Calculated properties

Cu3SbTe4 (space group P-43m) by SevenNet-0 (machine-learned potential) -> Poisson's ratio (Hill) 0.417, longitudinal sound speed in the polycrystalline material 3.037 km s⁻¹, shear sound speed (polycrystalline) 1.143 km s⁻¹, Debye temperature from elastic constants 125.6 K
Cs3OI (space group Pm-3m) by LDA -> Poisson's ratio (Hill) 0.266, longitudinal sound speed in the polycrystalline material 2.734 km s⁻¹, shear sound speed (polycrystalline) 1.543 km s⁻¹, Debye temperature from elastic constants 152.7 K
GaAuLaMg (space group F-43m) by PBEsol -> Poisson's ratio (Hill) 0.369, longitudinal sound speed in the polycrystalline material 3.488 km s⁻¹, shear sound speed (polycrystalline) 1.588 km s⁻¹, Debye temperature from elastic constants 190.1 K
ZnCu4Hf (space group F-43m) by HISS+SOC -> Poisson's ratio (Hill) 0.276, longitudinal sound speed in the polycrystalline material 4.812 km s⁻¹, shear sound speed (polycrystalline) 2.678 km s⁻¹, Debye temperature from elastic constants 371.4 K
B2 AuY by PET-OMAD-S (machine-learned potential) -> Poisson's ratio (Hill) 0.329, longitudinal sound speed in the polycrystalline material 3.563 km s⁻¹, shear sound speed (polycrystalline) 1.799 km s⁻¹, Debye temperature from elastic constants 213.3 K
aluminium arsenate (space group F-43m) by PBEsol+U -> Poisson's ratio (Hill) 0.366, longitudinal sound speed in the polycrystalline material 8.056 km s⁻¹, shear sound speed (polycrystalline) 3.698 km s⁻¹, Debye temperature from elastic constants 456.4 K
WV4Zr (space group F-43m) by PBEsol -> Poisson's ratio (Hill) 0.430, longitudinal sound speed in the polycrystalline material 5.152 km s⁻¹, shear sound speed (polycrystalline) 1.806 km s⁻¹, Debye temperature from elastic constants 248.7 K
CuInLa2Si2 (space group P-6m2) by PBEsol -> Poisson's ratio (Hill) 0.251, longitudinal sound speed in the polycrystalline material 4.762 km s⁻¹, shear sound speed (polycrystalline) 2.745 km s⁻¹, Debye temperature from elastic constants 320.3 K
SrScIr4 (space group F-43m) by PBEsol -> Poisson's ratio (Hill) 0.361, longitudinal sound speed in the polycrystalline material 4.441 km s⁻¹, shear sound speed (polycrystalline) 2.072 km s⁻¹, Debye temperature from elastic constants 267.8 K
MgRh (space group R-3m) by PET-OMAD-S (machine-learned potential) -> Poisson's ratio (Hill) 0.280, longitudinal sound speed in the polycrystalline material 5.330 km s⁻¹, shear sound speed (polycrystalline) 2.945 km s⁻¹, Debye temperature from elastic constants 399.5 K
Ti4C3N (space group Pm-3m) by LDA -> Poisson's ratio (Hill) 0.203, longitudinal sound speed in the polycrystalline material 10.52 km s⁻¹, shear sound speed (polycrystalline) 6.421 km s⁻¹, Debye temperature from elastic constants 996.2 K
EuLa3Po4 (space group Pm-3m) by PBEsol -> Poisson's ratio (Hill) 0.308, longitudinal sound speed in the polycrystalline material 3.092 km s⁻¹, shear sound speed (polycrystalline) 1.630 km s⁻¹, Debye temperature from elastic constants 165.8 K
PbOsVLi (space group F-43m) by vdW-DF-cx -> Poisson's ratio (Hill) 0.402, longitudinal sound speed in the polycrystalline material 4.184 km s⁻¹, shear sound speed (polycrystalline) 1.693 km s⁻¹, Debye temperature from elastic constants 228.6 K
CuPt6Sb (space group Fm-3m) by PBEsol -> Poisson's ratio (Hill) 0.378, longitudinal sound speed in the polycrystalline material 4.191 km s⁻¹, shear sound speed (polycrystalline) 1.859 km s⁻¹, Debye temperature from elastic constants 251.9 K
AgNaF6 (space group R-3) by PBEsol (remark: doubtful: two programs disagree under PBEsol) -> Poisson's ratio (Hill) 0.244, longitudinal sound speed in the polycrystalline material 2.398 km s⁻¹
B1 zinc(II) oxide by LDA -> Poisson's ratio (Hill) 0.338, longitudinal sound speed in the polycrystalline material 6.561 km s⁻¹, shear sound speed (polycrystalline) 3.247 km s⁻¹, Debye temperature from elastic constants 514.6 K; vs measured: ZnO (P63mc): transverse speed of sound 2.945 km/s (300 K); ZnO (hexagonal, P63mc): Poisson's ratio 0.358 (polycrystal, 293 K); ZnO (hexagonal, point group 6mm, P63mc): longitudinal speed of sound 6400 m/s (single crystal, extensional mode); ZnO (wurtzite, P63mc): Debye temperature 416 K (extrapolated to 0 K)
RuTiTe (space group F-43m) by PBEsol -> Poisson's ratio (Hill) 0.342, longitudinal sound speed in the polycrystalline material 5.424 km s⁻¹, shear sound speed (polycrystalline) 2.659 km s⁻¹, Debye temperature from elastic constants 334.9 K
Y3InN (space group Pm-3m) by HSE06 -> Poisson's ratio (Hill) 0.192, longitudinal sound speed in the polycrystalline material 5.627 km s⁻¹, shear sound speed (polycrystalline) 3.475 km s⁻¹, Debye temperature from elastic constants 406.4 K
ordered W0.5Mo0.5Ru (space group Cmmm) by PBEsol -> Poisson's ratio (Hill) 0.314, longitudinal sound speed in the polycrystalline material 5.983 km s⁻¹, shear sound speed (polycrystalline) 3.116 km s⁻¹, Debye temperature from elastic constants 426.2 K
Ir2TaHf (space group Pm) by PBEsol -> Poisson's ratio (Hill) 0.391, longitudinal sound speed in the polycrystalline material 3.994 km s⁻¹, shear sound speed (polycrystalline) 1.687 km s⁻¹, Debye temperature from elastic constants 221.8 K
Na3SeO4F (space group P-43m) by PBEsol -> Poisson's ratio (Hill) 0.374, longitudinal sound speed in the polycrystalline material 4.466 km s⁻¹, shear sound speed (polycrystalline) 2.006 km s⁻¹, Debye temperature from elastic constants 278.9 K
Cu4ZrLi (space group F-43m) by HSE06 -> Poisson's ratio (Hill) 0.291, longitudinal sound speed in the polycrystalline material 5.020 km s⁻¹, shear sound speed (polycrystalline) 2.724 km s⁻¹, Debye temperature from elastic constants 373.9 K
RhIrMo2 (space group Pmm2) by PBEsol -> Poisson's ratio (Hill) 0.272, longitudinal sound speed in the polycrystalline material 6.234 km s⁻¹, shear sound speed (polycrystalline) 3.489 km s⁻¹, Debye temperature from elastic constants 475.3 K
Mg6PbO8 (space group Fm-3m) by PBEsol+D3(BJ) -> Poisson's ratio (Hill) 0.219, longitudinal sound speed in the polycrystalline material 7.125 km s⁻¹, shear sound speed (polycrystalline) 4.274 km s⁻¹, Debye temperature from elastic constants 644.3 K